H interstitial defect in the vicinity of the monoclinic HfO2(001)/a-SiO2 interface, 0.2 Å into the amorphous SiO2 from interface 2, bonded to 1 O at charge +2, bonded to 1 Hf + 1 Si at charge -1; TASK (remark: one site in one model; the same calculation in HSE06 missed its lab check); transition level above valence band of monoclinic HfO2 (+1/-1): 3.52 eV